PBE run on K4SnS4 (P-43m), +1.5% biaxial strain in the (001) plane, other dimensions held (remark: doubtful) finished: reciprocal of the direction-averaged inverse hole effective mass = 6.223 m_e
PBE+D3(BJ) run on AlB5N6 (Amm2) (remark: doubtful) finished: reciprocal of the direction-averaged inverse hole effective mass = 1.128 m_e
r2SCAN run on ordered Ge0.125Si0.875C (P3m1), -0.75% uniaxial strain along [0001] finished: reciprocal of the direction-averaged inverse hole effective mass = 0.603 m_e
PBEsol run on K5SnAs3 (P21/c), +1% biaxial strain in the (001) plane (remark: doubtful) finished: reciprocal of the direction-averaged inverse hole effective mass = 0.395 m_e
PBE run on ordered Cd0.5Zn0.5S0.75Se0.25 (P3m1) finished: reciprocal of the direction-averaged inverse hole effective mass = 0.349 m_e, G_H = 21.59 GPa, VRH-averaged elastic modulus E = 57.33 GPa, C11 = 81.82 GPa, C12 = 41.50 GPa
rev-vdW-DF2 run on ordered Mo0.25W0.75Te2 (Imm2) (remark: doubtful) finished: reciprocal of the direction-averaged inverse hole effective mass = 0.525 m_e
PBEsol run on BeZnO2 (I-42d) finished: reciprocal of the direction-averaged inverse hole effective mass = 1.023 m_e
PBEsol run on ordered CdS0.5Se0.25Te0.25 (Cm), -3% biaxial strain in the (001) plane, other dimensions held finished: reciprocal of the direction-averaged inverse hole effective mass = 0.225 m_e, E(ε) − E(0) = 20.20 meV per atom, mean in-plane stress (negative in compression) = -3.950 GPa
PBEsol run on MnTe (manganese telluride) (Cmc21) (remark: doubtful) finished: reciprocal of the direction-averaged inverse hole effective mass = 0.754 m_e; vs measured: MnTe (hexagonal, P63/mmc): hole mass = 0.35 m_e (single crystal, 2.5e+17 carriers per cm³, 100 K, p-type, from thermopower and resistivity)
LAK run on α-Sr3P2O8 (R-3m) finished: reciprocal of the direction-averaged inverse hole effective mass = 2.152 m_e
PBEsol run on Ba2Bi2O2Se3 (C2/m), +1.5% uniaxial strain along [010] finished: reciprocal of the direction-averaged inverse hole effective mass = 0.448 m_e, E(ε) − E(0) = 1.196 meV per atom, tension-positive uniaxial stress = 1.029 GPa
PBE run on Ba2BiTaO6 (R-3), +1.6% biaxial strain in the (0001) plane (remark: doubtful) finished: reciprocal of the direction-averaged inverse hole effective mass = 0.448 m_e